crystal, symmetry, case, theory, result
CdTe, -, "(10-10) film, about 12 Å thick, with S for the outermost Te", GGA-PBEsol, electron affinity 4.72 eV
PbSi4C5, R3m, "neutral Pb_Si (site 4 of 4), 30-site supercell", GGA-PBE, mean outward shift of the defect site's first shell of neighbours 0.269 Å; largest shift of a host atom 0.269 Å